Simulation summary

| crystal | system | method | remark | result |
|---|---|---|---|---|
| free-standing (001) slab of polar orthorhombic (Pca21) Hf0.5Zr0.5O2 with 6 cation layers | polar axis c, Hf and Zr in alternate planes, with 2 × (O replaced by NH) on each face per 26 Å² cell, faces named by its polarization as cut | PBEsol on r²SCAN+rVV10 geometries | not checked against measurements; the film left that phase as it relaxed, and what it became depends on the search | surface excess energy per unit area, averaged over the top and bottom surfaces and referenced to the crystal and free NH3 and H2O at 0 K 2.558 J m-2; total energy referenced to the monoclinic (P21/c) bulk crystal and isolated NH3 and H2O at T = 0 K 759.5 meV per cation |
| free-standing (111) slab of polar orthorhombic (Pca21) ZrO2 with 2 cation layers | polar axis c, in-plane lattice relaxed, with areas as cut, bare, faces named by its polarization as cut | HSE06 on r²SCAN+rVV10 geometries | not checked against measurements; the film left that phase as it relaxed, and what it became depends on the search | surface excess energy per unit area relative to the parent crystal, averaged over both sides 0.792 J m-2; E − E(bulk monoclinic P21/c) 628.2 meV per cation; vacuum level difference between the polar faces (positive minus negative) -0.37 eV |
| a free-standing (100) film of 6 cation layers cut from polar orthorhombic (Pca21) HfO2 | polar axis c, in-plane lattice relaxed, with areas as cut, bare | HSE06 on r²SCAN+rVV10 geometries | not checked against measurements; the film left that phase as it relaxed, and what it became depends on the search | surface excess energy per unit area relative to the parent crystal, averaged over both sides 1.094 J m-2; E − E(bulk monoclinic P21/c) 360.0 meV per cation; abs. face-to-face vacuum-level offset 0.00 eV |